{"formula": "α-cristobalite SiO2(101) slab with single (Q3) silanols at a coverage of 4.9 nm⁻²", "case": "O atom (in C5H15N2O3Sn; bonded to 2 O) of the adsorbed product of the step O-SnMe(NMe2)2* + O3 → O-Sn(NMe2)2(OOOMe)* (earlier: SnMe(NMe2)3 binds at O-H and loses NMe2 as HNMe2), θ = 0.61 nm⁻²", "xc": "r2SCAN on r2SCAN+rVV10 geometries", "remark": "the product may have lower forms", "Bader effective charge of oxygen in the ground state [e]": -0.07}
{"formula": "monoclinic HfO2", "sg": "P21/c", "case": "W on Hf's site next to a vacancy of Hf, net spin 0 μB at charge -2 and 1 μB at charge -3", "xc": "DFT-HSE06", "mass-weighted lattice relaxation ΔQ between the -2 and -3 charge states [amu^½ Å]": 1.90, "largest atomic displacement between the -2 and -3 charge states [Å]": 0.16}